{"compound": "ordered In0.125Ga0.625Al0.25P", "space_group": "R3m, rhombohedral", "method": "HLE16", "CBM effective mass [mₑ]": 0.18}
{"compound": "ordered Sn0.5Ge0.5Se2", "space_group": "P-42c, tetragonal", "method": "HISS", "CBM effective mass [mₑ]": 0.21}
{"compound": "InO12Sc7", "space_group": "Pm, monoclinic", "method": "r²SCAN+D3(BJ)-ATM", "CBM effective mass [mₑ]": 1.28}
{"compound": "BeCl4Cu2", "space_group": "I-42m, tetragonal", "method": "DFT-r2SCAN", "CBM effective mass [mₑ]": 0.38}
{"compound": "ordered Cd0.4Hg0.4Zn0.2Te", "space_group": "Imm2, orthorhombic", "method": "DFT (LDA)", "CBM effective mass [mₑ]": 0.03}
{"compound": "Ag2BeGeSeTe3", "space_group": "P1, triclinic", "method": "DFT-HSE06", "CBM effective mass [mₑ]": 0.29}
{"compound": "Br2Cl4Cs2S", "space_group": "I4/mmm, tetragonal", "method": "WC", "CBM effective mass [mₑ]": 0.52}
{"compound": "HgPb3STe3", "space_group": "Amm2, orthorhombic", "method": "DFT-r2SCAN", "remark": "doubtful", "CBM effective mass [mₑ]": 0.24}
{"compound": "BiCaO6SbTi", "space_group": "R3, rhombohedral", "method": "r²SCAN+D3(BJ)-ATM", "CBM effective mass [mₑ]": 1.86}
{"compound": "Cs2NaTaTe4", "space_group": "I-42m", "method": "TM", "CBM effective mass [mₑ]": 0.67}
{"compound": "GaNbO4", "space_group": "Cmcm, orthorhombic", "method": "r²SCAN+D3(BJ)", "CBM effective mass [mₑ]": 0.92}
{"compound": "Li4GaBr5", "space_group": "I4/m", "method": "TASK", "CBM effective mass [mₑ]": 0.37}
{"compound": "CsGaHSb", "space_group": "P3m1, trigonal", "method": "DFT-r2SCAN", "CBM effective mass [mₑ]": 0.07}
{"compound": "ordered CsAlSe0.5S1.5", "space_group": "Pm, monoclinic", "method": "rev-vdW-DF2", "CBM effective mass [mₑ]": 0.35}
{"compound": "LaN2OTa", "space_group": "Pmc21, orthorhombic", "method": "DFT-r2SCAN", "CBM effective mass [mₑ]": 0.57}
{"compound": "AlAsGa4In2Sb6", "space_group": "Cm, monoclinic", "method": "DFT-r2SCAN", "CBM effective mass [mₑ]": 0.03}
{"compound": "Ga4S4TeSe", "space_group": "Imm2", "method": "DFT (LDA)", "CBM effective mass [mₑ]": 0.38}
{"compound": "ordered Hg0.25Cd0.25Zn0.5Te", "space_group": "P-4m2, tetragonal", "method": "DFT-r2SCAN", "CBM effective mass [mₑ]": 0.07}
{"compound": "AlBiIS4Sb", "space_group": "Cm, monoclinic", "method": "HSE06+D3(BJ)", "remark": "doubtful", "CBM effective mass [mₑ]": 0.39}
{"compound": "Br6Ga2Pb", "space_group": "R3, rhombohedral", "method": "DFT-PBEsol", "CBM effective mass [mₑ]": 0.51}
{"compound": "Bi12O20Sn", "space_group": "I23, cubic", "method": "DFT-PBEsol", "CBM effective mass [mₑ]": 0.55}
{"compound": "ordered Cd0.2Zn0.8S0.8Te0.2", "space_group": "R3m, rhombohedral", "method": "DFT-r2SCAN", "CBM effective mass [mₑ]": 0.17}
{"compound": "CuZnHgBS4", "space_group": "I-4", "method": "HSEsol", "CBM effective mass [mₑ]": 0.22}
{"compound": "O8Sb2Sr3", "space_group": "R-3m, rhombohedral", "method": "DFT-PBEsol", "CBM effective mass [mₑ]": 0.36}